When Si_Tl in Cu2TlInS4 (I-4, tetragonal) (1 in 4) is calculated with DFT-PBEsol, the substitution energy is -0.2 eV.
We ran vdW-DF-cx on Cd_Ag in Ca4AuAg2 (R-3m, rhombohedral) (1 in 8) (remark: doubtful: it includes the strain energy of another functional's geometry) and found that its substitution energy is 0.1 eV.
We ran DFT-PBEsol on Zr_La (next to 4 Cu, 10 Ge and 1 Pt) in La2PtCuGe4 (C2, monoclinic) (1 in 8) and found that its substitution energy is 2.1 eV.
When Mn_Co in LaCoC2 (Cc, monoclinic) (1 in 8) is calculated with BEEF-vdW, the substitution energy is 0.6 eV.
When Sb_Te (next to 3 Ba, 2 Ca and 1 Sr) in Ba2SrCaTe4 (P2/m, monoclinic) (1 in 16) is calculated with DFT-r2SCAN, the substitution energy is 2.6 eV.
We ran rVV10 on Zr substituting for Sc in ScBr2I (C2/m) (1 in 8) and found that its substitution energy is 1.7 eV.
When Ga_Al (3-fold site) in Ba3Al5 (P6_3/mmc, hexagonal) (1 in 20) is calculated with PET-OMat-S (machine-learned potential), the substitution energy is -0.4 eV.
When Co_Ni (site 1 of 2) in G-phase Ti6Ni7Al16 (1 in 7) is calculated with optB88-vdW (remark: doubtful: it includes the strain energy of another functional's geometry), the substitution energy is -0.1 eV.
We ran DFT-HSE06 on Sr_Ca (site 1 of 3) in Ca6Si2O (P2_1/c, monoclinic) (1 in 24) and found that its substitution energy is 0.3 eV.
We ran r²SCAN+D4 on Cs_Ba (10-fold site) in Ba4Al5 (P6_3/mmc, hexagonal) (1 in 16) (remark: doubtful: the cells may be in different spin or electronic states, so their differences needn't come from the stated change) and found that its substitution energy is 0.6 eV.
We ran DFT-r2SCAN on Nb_Ti (6-fold site) in Ti2Ni (Fd-3m, cubic) (1 in 16) and found that its substitution energy is 0.6 eV.
When Cu_Ir in BaIr2 (P4_332, cubic) (1 in 16) is calculated with vdW-DF3-opt1 (remark: doubtful: it includes the strain energy of another functional's geometry), the substitution energy is 1.1 eV.
When N_O (2-fold site) in WInO4 (P2_1/c, monoclinic) (1 in 16) is calculated with DFT-PBEsol, the substitution energy is 2.5 eV.
When V substituting for Cd in Ag2CdSiS4 (Pmn21) (1 in 4) is calculated with DFT-HSE06, the substitution energy is -0.7 eV.
We ran PET-OMat-S+D3(BJ) (machine-learned potential) on Cl_Se (6-fold site) in Sb2Se2Te (R3m, rhombohedral) (1 in 14) and found that its substitution energy is -0.7 eV.
We ran DFT-PBEsol on Fe_Ir in IrGe4 (P3_121, trigonal) (1 in 6) and found that its substitution energy is 0.8 eV.